| Crystal | Space group | Case | Functional | Result | measured |
|---|---|---|---|---|---|
| rhombohedral BaPdAgAu | R3m, no. 160 | - | DFT (r2SCAN) | Au quadrupolar coupling constant C_Q (absolute value) 454 MHz; highest ν_NQR(Au) 227 MHz | - |
| rhombohedral InSbTe2 | R3m, no. 160 | - | HSE06+SOC | intrinsic thermopower at 900 K with a scattering rate proportional to the density of states 1 μV/K | - |
| monoclinic Pd2PtZn6 | C2/c, no. 15 | - | DFT (r2SCAN) | electric field gradient V_zz at Pt -3.34 ×10²¹ V/m²; asymmetry parameter of the electric field gradient at Pt 0.34 | - |
| orthorhombic CsFeCl4 | Pnma, no. 62 | - | r2SCAN+U+rVV10 | universal anisotropy index A^U 3.6 | - |
| orthorhombic Ca2Fe2O5 | Fmmm, no. 69 | - | DFT (r2SCAN) | AFM ordering temperature (T_N) 598 K; T_MF 895 K; Weiss temperature -790 K; bandwidth of the spin-wave dispersion 121 meV; maximum spin-wave velocity 32 km s⁻¹; slowest magnon speed 23 km s⁻¹ | Ca2Fe2O5 (Pnma): Curie-Weiss temperature = -615 K; Ca2Fe2O5 (brownmillerite, Pnma): Néel temperature = 720 K (approximate) |
| tetragonal HfZrAu | I4mm, no. 107 | - | DFT (r2SCAN) | electric field gradient V_zz at Au -23.5 ×10²¹ V/m²; asymmetry parameter of the electric field gradient at Au 0.00; Au quadrupolar coupling constant C_Q (absolute value) 311 MHz; highest ν_NQR(Au) 156 MHz | - |
| orthorhombic MgPdCuAu | Pmmm, no. 47 | Mössbauer signal from 197Au nuclei | DFT (r2SCAN) | Au quadrupole splitting 1.90 mm/s; electric field gradient V_zz at Au 16.4 ×10²¹ V/m²; asymmetry parameter of the electric field gradient at Au 0.76 | - |
| orthorhombic Y2Fe2Rh2IrB4 | Fmmm, no. 69 | Mössbauer signal from 193Ir nuclei | DFT (r2SCAN) | Ir quadrupole splitting 2.55 mm/s; electric field gradient V_zz at Ir 16.4 ×10²¹ V/m²; asymmetry parameter of the electric field gradient at Ir 0.24 | - |